First-principles data

With RPBE on r2SCAN geometries, we obtain for slip by 1/6[11-2] on (111) in Cu [Fm-3m] (under 2% tensile biaxial strain in the plane) (remark: not checked against measurements) an unstable SFE with out-of-plane relaxation only of 168 mJ/m² and a generalised stacking fault energy at complete slip, with relaxation restricted to the normal direction of 44.7 mJ/m². Calculations on the reaction PH3(g) + H* → PH2* + H2(g) (exchange with a surface group; the two bonds swap partners) at a surface Sn atom next to Ge on Ge(001)-(2×1):H (surface cell area 2.56 nm²) with rev-vdW-DF2//r2SCAN+rVV10 (remark: not checked against measurements) yield an activation energy from the adsorbed state of 1.52 eV, an energy of the transition state above the separated reactants of 1.35 eV, an Ea,rev (from adsorbed products) of 1.86 eV and an effective energy barrier including the desorption step (largest climb from any state to any later state) of 1.52 eV. Calculations on H trapped at a vacancy of Ti in Ti2N [P42/mnm] (H next to 3 Ti and 1 N) with r2SCAN (remark: not checked against measurements) yield a ZPE-uncorrected E_bind(H_i–vacancy) with attraction taken as positive of 0.38 eV and a ZPE-corrected binding energy of interstitial hydrogen to the vacancy (positive for attraction) of 0.40 eV. Calculations on H interstitial in an amorphous Ga-Zn mixed oxide (Ga:Zn = 1:1 by moles of metal) (Δμ = 0 relative to ½H2, EF = CBM, sample 5 with 162 atoms) with HISS (remark: a learned potential made the glass; not checked against measurements) yield a defect formation energy at the lowest-energy site, q = +1 of 0.02 eV, a defect formation energy at the lowest-energy site (q = -1, only the hydride counted for q = -1) of -0.25 eV and a formation energy of a hydroxyl with two nearby trapped electrons at the most stable site in charge state -1 of -0.48 eV. With r2SCAN+rVV10, we obtain for coherently strained Mg on Nb(100) an in-plane misfit strain with respect to fcc (100) of the same atomic volume (positive in tension) of 4.0 %. With r2SCAN, we obtain for an O atom (bonded to 3 In; 2.92 Å from the defect) at interstitial H (charge -1; as H on metal; nearest metals Ga at 1.6 Å, In at 2.5 Å, In at 2.7 Å, Ga at 3.2 Å and Ga at 3.3 Å) in amorphous InGaZnO_x (In/Ga/Zn molar ratio 3/2/1) (remark: such values missed their lab check; a learned potential made the glass; usually not the lowest form at this charge; includes a lasting rearrangement of the glass) a ¹⁷O quadrupolar coupling constant C_Q of 6.18 MHz and an asymmetry parameter η of the electric field gradient tensor of 0.34. With r2SCAN, we obtain for an extra In atom in amorphous Ta36Si14N50 (relaxed from the largest voids, mean over sites) (remark: a learned potential made the glass) an electrons lost by In at the lowest-barrier hop's transition state (Bader analysis) of 0.76 e, an In Bader volume in the transition state for the lowest-barrier migration hop of 17.9 Å^3, a m_In at the transition state (TS) of the lowest-barrier hop of 0.0 μB and a d_min(In–X), X = any atom, at the lowest-energy-barrier saddle point of 2.24 Å. With B2GP-PLYP-D3(BJ)//ωB97X-D3(BJ), we obtain for the electron-induced dipolar dissociation of gaseous InF(NH2) into F⁻ and In(NH2)⁺ (remark: not checked against measurements) a thermochemical reaction threshold ΔE(0 K) of 7.55 eV. Calculations on a Ga atom (neighbours O at 1.80, 1.82, 1.86 and 2.00 Å; nearest metal Ga at 3.02 Å; 2.46 Å from the defect) at interstitial H (charge +1; as a hydroxyl; nearest metals Ga at 2.5 Å, Ga at 2.6 Å, In at 2.9 Å, In at 3.3 Å and Zn at 3.5 Å) in amorphous InGaZnO_x (In/Ga/Zn molar ratio 1/3/2) with r2SCAN (remark: not checked against measurements; a learned potential made the glass; without the cell's charged background, about 0.2 eV higher per unit of positive charge; with the core hole its sign may differ) yield an initial-state ΔBE(Ga 1s) vs. the Ga mean in the defect-free film of 0.59 eV and an initial-state ΔBE(Ga 1s) vs. the same atom without the defect of 0.68 eV. Calculations on the reaction Zr* + 4 F* + 2 Hhfac(g) → Zr vacancy + ZrF2(hfac)2(g) + 2 HF(g) at a top Zr atom (originally bonded to 6 F) on β-ZrF4(-111) surface (surface unit cell of 1.80 nm²) with RPBE//r2SCAN+rVV10 (remark: r2SCAN+rVV10 missed its lab check on which materials etch) yield an overall reaction energy per atom removed of 0.94 eV. Calculations on a C atom (in C2H7HfO3; bonded to 3 H and O; one of 2 alike) of the adsorbed product of the step O-Hf(OMe)3* + H2O → O-Hf(OH)(OMe)2* + MeOH (earlier: Hf(OMe)4 monomer binds at O-H and loses OMe as MeOH) on α-cristobalite SiO2(101) with 4.9 single silanols per nm² (coverage 0.61 per nm²) with r2SCAN ΔSCF on r2SCAN+rVV10 geometries (remark: not checked against measurements; the product may have lower forms) yield a C 1s BE shift referenced to C with 3 H and one O as bonded neighbours in Hf(OMe)4 vapour of -0.06 eV, an initial-state part of the C 1s shift (relative to C bonded to 3 H and O in gaseous Hf(OMe)4) of 0.66 eV and a final-state (screening) part of the C 1s shift (relative to C bonded to 3 H and O in gaseous Hf(OMe)4) of -0.72 eV. Calculations on the midpoint of the slip by 1/3[1-100] on (0001) in a random hcp Ru0.833Rh0.167 alloy (without segregation) with r2SCAN (remark: not checked against measurements) yield a GSF energy of 883 mJ/m². Calculations on one impact of a neutral 5 eV Cl atom on HfO2(-111) (monoclinic, fluorinated, 18.3 F/nm²) (incident along the normal, on a line that passes 1.14 Å from F 1.0 Å above the top and 1.30 Å from Hf 0.5 Å below the top, slab at 0 K) with r2SCAN molecular dynamics (remark: not checked against measurements; one trajectory, not a mean) yield a number of the slab's bonds left broken (between the atoms that remain, after relaxing) of 1 and a number of new bonds in the slab (between the atoms that remain, after relaxing) of 0.00. With optB88-vdW//rev-vdW-DF2, we obtain for *MoH2 → *MoH + *H over Mo(111) (remark: the same calculation in rev-vdW-DF2 missed its lab check) a forward barrier Ea,fwd, referenced to the adsorbed reactant of 0.31 eV. Calculations on an O vacancy (charge +1; the missing O was bonded to 3 In and 1 Ga; nearest metals In at 1.9 Å, In at 2.1 Å, Ga at 2.4 Å, In at 2.6 Å and In at 3.8 Å) in amorphous InGaO_x (In/Ga = 1/1) with HSE06 (remark: not checked against measurements; a learned potential made the glass) yield an E(q) − [E(q+1) + E(q−1)]/2 (positive means charge state q is never stable) of 0.32 eV. With transition-state theory on RPBE//r2SCAN+rVV10, we obtain for the reaction SiH2Cl* → SiH* + HCl(g) (elimination from an adsorbed fragment; the group's Cl leaves with one of its own H atoms) at the two atoms of one dimer (Ge-SiH2Cl and Ge-H) on otherwise hydrogen-covered silicon (001)-(2×1) surface (surface cell area 2.36 nm²) (remark: not checked against measurements) a base-10 logarithm of the rate constant (s⁻¹) at 400 °C, with the start of the path as the reference state of -5.6, a base-10 logarithm of the rate constant (s⁻¹) at 600 °C, with the start of the path as the reference state of -1.1, a base-10 logarithm of the rate constant (s⁻¹) at 800 °C, with the start of the path as the reference state of 1.7 and a base-10 logarithm of the rate constant (s⁻¹) at 1000 °C, with the start of the path as the reference state of 3.6.